Simulation summary

1. Ba3SiSe3SO (Cm): AK13 (remark: doubtful) hole mass (harmonic mean over directions) 2.539 m_e